{"compound": "CaCdSn2", "space_group": "Amm2", "method": "PET-MAD-S 1.6 (machine-learned potential)", "formation energy [eV/atom]": -0.29}
{"compound": "CoPd3Sn2Bi2", "space_group": "Cmc21", "method": "PBE", "formation energy [eV/atom]": -0.20}
{"compound": "Au2Cu2InAl", "space_group": "P-6m2", "method": "PET-OMat-S (machine-learned potential)", "formation energy [eV/atom]": -0.08}
{"compound": "RuFe2Pt", "space_group": "P4/mmm", "method": "PBEsol", "formation energy [eV/atom]": -0.01}
{"compound": "Ba2TiSnO6", "space_group": "P4/mmm", "method": "SCAN", "remark": "doubtful: it includes the strain energy of another functional's geometry", "formation energy [eV/atom]": -2.97}
{"compound": "NbZr3Si4", "space_group": "Pmmm", "method": "PBE", "formation energy [eV/atom]": -0.49}
{"compound": "Ni3Al", "space_group": "P63/mmc", "method": "SevenNet-l3i5 (machine-learned potential)", "formation energy [eV/atom]": -0.45, "experiment": "Ni3Al (Pm-3m): formation enthalpy = -153.1 kJ/mol"}
{"compound": "Ti3TaNb4Ru8", "space_group": "P4mm", "method": "PET-OMat-S (machine-learned potential)", "formation energy [eV/atom]": -0.41}
{"compound": "SnGeSi4N8", "space_group": "Pm", "method": "MACE-MPA-0 (machine-learned potential)", "formation energy [eV/atom]": -0.71}
{"compound": "InGa2AlO6", "space_group": "R3", "method": "SevenNet-0 (machine-learned potential)", "formation energy [eV/atom]": -2.05}
{"compound": "Ba2BiNbO6", "space_group": "Pmm2", "method": "PBEsol", "formation energy [eV/atom]": -2.46}
{"compound": "zinc-blende ZnTe", "method": "PBE", "formation energy [eV/atom]": -0.47, "experiment": "formation enthalpy = -119.2 kJ/mol (zincblende, 298 K)"}
{"compound": "Cs2HfVBr6", "space_group": "P-3m1", "method": "PET-OMat-S (machine-learned potential)", "formation energy [eV/atom]": -1.38}
{"compound": "HfTi3Si8", "space_group": "Imm2", "method": "r2SCAN", "remark": "doubtful: it includes the strain energy of another functional's geometry", "formation energy [eV/atom]": -0.54}
{"compound": "Ti2NbCo2Al3", "space_group": "Pmm2", "method": "PET-OMat-S (machine-learned potential)", "formation energy [eV/atom]": -0.36}
{"compound": "ZrSiC2", "space_group": "P63mc", "method": "PET-OMat-S (machine-learned potential)", "formation energy [eV/atom]": 0.03}
{"compound": "WTaS2Se2", "space_group": "P3m1", "method": "PET-OMat-S (machine-learned potential)", "remark": "doubtful: it includes the strain energy of another functional's geometry", "formation energy [eV/atom]": -0.78}
{"compound": "SrSO3", "space_group": "P21/m", "method": "SevenNet-l3i5 (machine-learned potential)", "formation energy [eV/atom]": -2.17, "experiment": "SrSO3 (phase not stated): formation enthalpy = -1177 kJ/mol (298 K)"}
{"compound": "Zr2VCN2", "space_group": "P-3m1", "method": "PBE", "remark": "doubtful", "formation energy [eV/atom]": -1.17}
{"compound": "Li2FeCoO4", "space_group": "C2/m", "method": "PBEsol", "formation energy [eV/atom]": -1.53}
{"compound": "Gd3MnB5Si2", "space_group": "Cmcm", "method": "PBE+U", "formation energy [eV/atom]": -0.47}
{"compound": "Cd2SSe", "space_group": "R-3m", "method": "LDA", "remark": "doubtful: it includes the strain energy of another functional's geometry", "formation energy [eV/atom]": -0.52}
{"compound": "HfWO5", "space_group": "I4mm", "method": "RPBE", "remark": "doubtful: it includes the strain energy of another functional's geometry", "formation energy [eV/atom]": -2.44}
{"compound": "Rb3CrCl6", "space_group": "I4/mmm", "method": "PBEsol", "formation energy [eV/atom]": -1.61}
{"compound": "Co2Pd3Si10", "space_group": "I4/mmm", "method": "r2SCAN", "formation energy [eV/atom]": -0.28}
{"compound": "Fe7Co3Pd3Ni", "space_group": "P4mm", "method": "MACE-MPA-0 (machine-learned potential)", "formation energy [eV/atom]": -0.01}
{"compound": "Ge3Si3Sb8", "space_group": "Pm", "method": "PET-OMat-S (machine-learned potential)", "formation energy [eV/atom]": 0.32}
{"compound": "LuGa3O6", "space_group": "R3", "method": "r2SCAN", "formation energy [eV/atom]": -2.46}
{"compound": "Ca3Gd4Pt4Sn13", "space_group": "P4/m", "method": "PBE+U", "formation energy [eV/atom]": -0.67}
{"compound": "Nb3Fe8Ga", "space_group": "P3m1", "method": "PBE", "formation energy [eV/atom]": -0.14}
{"compound": "Ga2Al2Sb3As", "space_group": "Pm", "method": "PBE+D3", "remark": "doubtful: it includes the strain energy of another functional's geometry", "formation energy [eV/atom]": -0.20}
{"compound": "Si6C5Ge", "space_group": "P3m1", "method": "r2SCAN", "remark": "doubtful: it includes the strain energy of another functional's geometry", "formation energy [eV/atom]": -0.09}